{"formula": "CrH3", "sg": "Pm-3m", "xc": "PBEsol", "density of states within about 0.2 eV of the Fermi energy [states/eV per atom]": 0.392, "⟨vF⟩ [10⁵ m/s]": 4.048, "spin polarization P close to the Fermi level [%]": 34.70, "Hill-averaged shear modulus GH [GPa]": 137.7, "Young's modulus (Voigt–Reuss–Hill average) [GPa]": 321.6, "elastic stiffness c11 [GPa]": 384.1}
{"formula": "USiS", "sg": "P4/nmm, #129", "case": "+1.6% biaxial strain in the (001) plane", "xc": "TM", "density of states within about 0.2 eV of the Fermi energy [states/eV per atom]": 1.230, "spin polarization P close to the Fermi level [%]": 70.84, "maximum local spin moment [μB]": 1.743, "strain-induced change in total energy [meV atom⁻¹]": 9.077, "mean biaxial stress (tension positive) [GPa]": 4.744}